{"formula": "Ca4Zn2N", "sg": "I41/amd", "xc": "r²SCAN", "volumetric mass density [g/cc]": 3.07, "energy relative to the most stable decomposition products [meV per atom]": 43, "E_coh [eV/atom]": 2.78, "N(EF) [per eV per atom]": 0.46}